Calculated properties

the reaction cyclo[CH2CHCHCHCH2CHCHCH]* → cyclo[CCHCH2CHCHCHCH2CH]* + H* on Rh(111) / optB88-vdW//rev-vdW-DF2 (remark: the same calculation in rev-vdW-DF2 missed its lab check) / transition-state energy relative to the adsorbed reactant: 0.62 eV
the reaction CF* → C* + F* on Cu(111) / optB88-vdW//rev-vdW-DF2 (remark: the same calculation in rev-vdW-DF2 missed its lab check) / transition-state energy relative to the adsorbed reactant: 1.70 eV
the reaction CHNH* → HCN* + H* on Ru(10-11) / RPBE//rev-vdW-DF2 / transition-state energy relative to the adsorbed reactant: 1.18 eV
ZnI* + * → Zn* + I* on Mo(110), with * a surface site / rev-vdW-DF2 (remark: this method missed its lab check; a bond is so stretched that an adsorbate may be little more than its pieces; the path may rise further; the barrier may be far too high, as the path may not begin at the reactant's lowest pose; the path may not begin at the reactant's pose; only an estimate, as no saddle converged) / transition-state energy relative to the adsorbed reactant: 0.95 eV
surface reaction SiClI2* → SiI2* + Cl* on the Ni-terminated δ-Ni2Si(100) surface (axes b < a < c) / rev-vdW-DF2 (remark: this method missed its lab check; a bond is so stretched that an adsorbate may be little more than its pieces; the barrier may be far too high, as the path may not begin at the reactant's lowest pose) / transition-state energy relative to the adsorbed reactant: 0.62 eV
splitting of chemisorbed SiF2 into adsorbed SiF and a fluorine adatom on Si-terminated TaSi2(10-12) / RPBE//rev-vdW-DF2 (remark: the surface itself rearranges) / transition-state energy relative to the adsorbed reactant: 0.63 eV / E_a,app (from the gas-phase reactant): -0.69 eV
dissociation of adsorbed C2H4 into 2 adsorbed CH2 on the Al-terminated Al3Ti(110) surface / RPBE//rev-vdW-DF2 (remark: the reactant is unbound in this method, so this means little) / transition-state energy relative to the adsorbed reactant: 1.17 eV
Mo(NH)(CO)* decomposition to MoN(CO)* + H* over Mo/N-terminated β-Mo2N(001) / RPBE//rev-vdW-DF2 / transition-state energy relative to the adsorbed reactant: 1.32 eV
the reaction Ni(cyclo[C(CHCH3)CHCHCHCH])(EtCp)* → Ni(EtCp)* + cyclo[C(CHCH3)CHCHCHCH]* on Ni/Si-terminated NiSi(111) / RPBE//rev-vdW-DF2 (remark: the barrier may be far too high, as the path may not begin at the reactant's lowest pose; the top lies below the separated reactants or products) / transition-state energy relative to the adsorbed reactant: -0.03 eV
splitting of chemisorbed MoO2Cl2 into adsorbed MoOCl2 and an oxygen adatom on Si-terminated Mo3Si(110) / RPBE//rev-vdW-DF2 (remark: it probably has a faster way to split) / transition-state energy relative to the adsorbed reactant: 0.55 eV / E_a,app (from the gas-phase reactant): -0.42 eV
CHCHCHCHCCCHCH(ads) → CHCHCCCHCH(ads) + C2H2(ads) on IrSi(011) with Si termination, axes b < a < c / optB88-vdW//rev-vdW-DF2 (remark: the same calculation in rev-vdW-DF2 missed its lab check) / transition-state energy relative to the adsorbed reactant: 1.30 eV
the reaction Ta(NH3)Cp(CO)* → TaCp(CO)* + NH3* on N-terminated ε-TaN(10-11) / optB88-vdW//rev-vdW-DF2 (remark: the same calculation in rev-vdW-DF2 missed its lab check; the barrier may be far too high, as the path may not begin at the reactant's lowest pose) / transition-state energy relative to the adsorbed reactant: 0.39 eV
the reaction CO2* → CO* + O* on Ir(111) precovered with 3.9 C per nm², 1.03 nm² cell / rev-vdW-DF2 (remark: this method missed its lab check on clean surfaces' barriers; the search may have missed a lower arrangement of the layer) / transition-state energy relative to the adsorbed reactant: 0.97 eV / reverse activation barrier from the separately adsorbed products: 1.16 eV / E_a,app (from the gas-phase reactant): 0.78 eV / ΔΔE_TS (covered − clean, each vs. gas phase): 0.46 eV
CH3CHCHC(a) → CH3CCHC(a) + H(a) on the Co(0001) facet / optB88-vdW//rev-vdW-DF2 (remark: the same calculation in rev-vdW-DF2 missed its lab check) / transition-state energy relative to the adsorbed reactant: 0.51 eV
the reaction CHCHCHC* → CHCHCC* + H* on Si-terminated CoSi2(111) / r²SCAN+rVV10//rev-vdW-DF2 (remark: the same calculation in rev-vdW-DF2 missed its lab check) / transition-state energy relative to the adsorbed reactant: 1.49 eV
reaction C2H2* → 2 CH* on Si-terminated C49-TiSi2(021) (axes a < c < b) / RPBE//rev-vdW-DF2 / transition-state energy relative to the adsorbed reactant: 0.77 eV / E_a,app (from the gas-phase reactant): -0.99 eV
hydrogen transfer from adsorbed SiH3CH3 to the Si-terminated TiSi(210) surface (b < c < a setting) to form adsorbed SiH2CH3 / RPBE//rev-vdW-DF2 / transition-state energy relative to the adsorbed reactant: 0.30 eV / E_a,app (from the gas-phase reactant): -0.08 eV
reaction SiCl3CH3* → SiCl2CH3* + Cl* on Si-terminated ZrSi2(021) (axes c < a < b) / optB88-vdW//rev-vdW-DF2 (remark: the same calculation in rev-vdW-DF2 missed its lab check; DFT didn't follow the whole path) / transition-state energy relative to the adsorbed reactant: 0.35 eV / E_a,app (from the gas-phase reactant): -0.16 eV
Ti(NH2)F2* dissociation to Ti(NH2)F* + F* on the TiN(100) surface exposing both N and Ti / RPBE//rev-vdW-DF2 / transition-state energy relative to the adsorbed reactant: 1.40 eV
decomposition CH3OH* → CH2OH* + H* over Si-terminated PtSi(011), indexed with b < a < c / r²SCAN+rVV10//rev-vdW-DF2 (remark: the same calculation in rev-vdW-DF2 missed its lab check) / transition-state energy relative to the adsorbed reactant: 1.58 eV / E_a,app (from the gas-phase reactant): 0.55 eV
AlH2* dissociation to AlH* + H* on the NiAl(110) surface exposing both Al and Ni / RPBE//rev-vdW-DF2 / transition-state energy relative to the adsorbed reactant: 0.11 eV
CH2OH* dissociation to HCHO* + H* on the HfN(100) surface exposing both Hf and N / r²SCAN+rVV10//rev-vdW-DF2 (remark: the same calculation in rev-vdW-DF2 missed its lab check; the program warned about an electronic state) / transition-state energy relative to the adsorbed reactant: 0.59 eV
dissociation of adsorbed CC(O)CC(CF3)O into CC(O)CC(CF2)O* and F* on Al-terminated θ-CuAl2(001) / rev-vdW-DF2 (remark: this method missed its lab check; the surface itself rearranges) / transition-state energy relative to the adsorbed reactant: 0.23 eV
reaction Ru(acac)3* → Ru(acac)2* + acac* on Ru/Si-terminated CsCl-type RuSi(110), acac: acetylacetonate / optB88-vdW//rev-vdW-DF2 (remark: the same calculation in rev-vdW-DF2 missed its lab check; DFT didn't follow the whole path) / transition-state energy relative to the adsorbed reactant: 0.41 eV / E_a,app (from the gas-phase reactant): -0.90 eV
reaction Ru(acac)2(CO)2* → Ru(CH3C(O)CC(CH3)O)(acac)(CO)2* + H* on Al-terminated RuAl(100) precovered with 1.9 acac per nm², 1.61 nm² cell, acac: acetylacetonate / r²SCAN+rVV10//rev-vdW-DF2 (remark: the same calculation in rev-vdW-DF2 missed its lab check on clean surfaces' barriers; the barrier may be too high, as the path starts above the reactants' lowest state) / transition-state energy relative to the adsorbed reactant: 0.91 eV
splitting of Al(CH3)3Cl* into Al(CH3)2Cl* + CH3* on the mixed aluminum/scandium-terminated Al3Sc(111) surface / r²SCAN+rVV10//rev-vdW-DF2 (remark: the same calculation in rev-vdW-DF2 missed its lab check; an adsorbate has partly split) / transition-state energy relative to the adsorbed reactant: 0.49 eV
splitting of AlH(CH3)F* into AlHF* + CH3* on the mixed aluminum/rhodium-terminated RhAl(110) surface / rev-vdW-DF2 (remark: this method missed its lab check) / transition-state energy relative to the adsorbed reactant: 0.77 eV / E_a,app (from the gas-phase reactant): -1.95 eV
MoCl3* → MoCl2* + Cl* on the Si-terminated tetragonal MoSi2(112) surface / rev-vdW-DF2 (remark: this method missed its lab check) / transition-state energy relative to the adsorbed reactant: 0.22 eV
the reaction SiH2N(CH3)2* → N(CH3)2* + SiH2* on Si-terminated tetragonal WSi2(112) / RPBE//rev-vdW-DF2 / transition-state energy relative to the adsorbed reactant: 0.39 eV
the reaction SiClF3* → SiF3* + Cl* on Si-terminated NbSi2(10-12) / r²SCAN+rVV10//rev-vdW-DF2 (remark: the same calculation in rev-vdW-DF2 missed its lab check) / transition-state energy relative to the adsorbed reactant: 0.52 eV / E_a,app (from the gas-phase reactant): 0.22 eV